[B3LYP-D3(BJ) energies with OrbMol vibrations in transition-state theory] (dimethylamino)dimethylgermane at 100 °C: log10 of the selectivity ratio in favor of oxide = 12.3
[B3LYP-D3(BJ) energies with OrbMol vibrations in transition-state theory] (Me2N)3SiOMe precursor at 200 °C: log10 of the selectivity ratio in favor of oxide = 9.97
[B3LYP-D3(BJ) saddle energies with OrbMol vibrations in transition-state theory] B(iPr)(N(C)CC(F)(F)F)2, 450 °C: log10 of the selectivity ratio in favor of oxide = 3.18
[B3LYP-D3(BJ) energies with OrbMol vibrations in transition-state theory] SiMe(tBu)(iPr)(OMe), 240 °C: log10 of the selectivity ratio in favor of oxide = 5.14